We ran HSE06, on the structure from r2SCAN, of the electrons alone, at long wavelengths on YTa2O5N in P21 and found that its birefringence Δn calculated with HSE06 is 0.023 and its refractive index n (HSE06) is 2.228.
When triclinic Nb6MgO16 in #1 is calculated with GGA-PBEsol, the bulk modulus is 171 GPa.
We ran HSE06 on rhombohedral CuBiTe2 in #160 and found that its computed minimum direct band gap is 0.85 eV, its mass per unit volume is 7.23 g/cc and its energy relative to competing phases is 26 meV per atom.
We ran Meep, on r2SCAN with the gap of HSE06 on monoclinic YBaKS3 in #12 and found that its extinction ratio of the wire-grid polariser at a wavelength of 193 nm is 37.8 dB and its WGP transmission T (λ = 193 nm) is 25 %.